DFT results

Within r²SCAN shifted to the HSE06 gap, AcMnIO6 (space group P312) is found to have a refractive index at 589 nm (across c) of 1.91 and a refractive index at 589 nm (along c) of 1.86.